Calculated properties

| Compound | Case | Method | Remark | ΔE‡ relative to the adsorbed reactants [eV] | Transition-state energy relative to the separated reactants [eV] | E(TS) − E(adsorbed products) [eV] | Overall energy barrier including desorption (largest rise from any state to a subsequent one) [eV] |
|---|---|---|---|---|---|---|---|
| α-cristobalite SiO₂(101) with a single-silanol density of 4.9 nm⁻² | reaction O-Si(NCO)3* + NH3 → O-Si(NCO)2(NH2)* + HNCO (co-reactant's ligand exchange; following O-H* + Si(NCO)4 → O-Si(NCO)3* + HNCO; the grafted Si is bonded to one O of the surface), lateral cell size 1.63 nm² | r2SCAN+rVV10 | this method missed its lab check on barriers; other bonds change too; the reference surface relaxed to a lower form | 1.02 | 0.27 | 0.58 | 1.12 |